Calculated properties

We ran DFT-r2SCAN on a Co interstitial in zinc-blende boron phosphide and found that its d_min(Co–B), q = +1 is 2.03 Å.